With optB88-vdW//rev-vdW-DF2, we obtain for the decomposition of surface-bound CH3OH to surface-bound CH2OH and H on Ir(211) with 12.8 coadsorbed F atoms per nm² (1.09 nm² surface supercell) (remark: the same calculation in rev-vdW-DF2 missed its lab check on clean surfaces' barriers) a forward activation barrier from the adsorbed reactant of 0.76 eV, a transition-state energy relative to the separately adsorbed products of 0.42 eV and a ΔEa,app (covered − clean), with gas-phase reference states of -0.56 eV. With r²SCAN+rVV10//rev-vdW-DF2, we obtain for the reaction N2H4* → 2 NH2* on Ru(0001) precovered with 2.0 tmm per nm² (1.02 nm² cell, tmm: trimethylenemethane) (remark: the same calculation in rev-vdW-DF2 missed its lab check on clean surfaces' barriers) a forward activation barrier from the adsorbed reactant of 0.37 eV, a transition-state energy relative to the separately adsorbed products of 2.33 eV and a ΔEa,app (covered − clean), with gas-phase reference states of 0.40 eV. With r²SCAN+rVV10//rev-vdW-DF2, we obtain for the reaction N2H4* → NH2NH* + H* on Mo(110) precovered with 4.5 N(CH3)2 per nm² (1.12 nm² cell) (remark: the same calculation in rev-vdW-DF2 missed its lab check on clean surfaces' barriers; the layer rearranges into a higher form than its reference, and a lower one may exist) a forward activation barrier from the adsorbed reactant of 0.43 eV, a transition-state energy relative to the separately adsorbed products of 1.81 eV and a ΔEa,app (covered − clean), with gas-phase reference states of 0.95 eV. Calculations on RhO(CH2CHCHCH2)* dissociation into RhO* and CH2CHCHCH2* on Rh(100) with optB88-vdW//rev-vdW-DF2 (remark: the same calculation in rev-vdW-DF2 missed its lab check) yield a forward activation barrier from the adsorbed reactant of 0.42 eV. With rev-vdW-DF2, we obtain for the decomposition of chemisorbed or physisorbed CH3N(CH)CH3 to surface-bound CH3N(CH)CH2 and H on Al/Ru-terminated RuAl(110) (remark: this method missed its lab check) a forward activation barrier from the adsorbed reactant of 0.66 eV.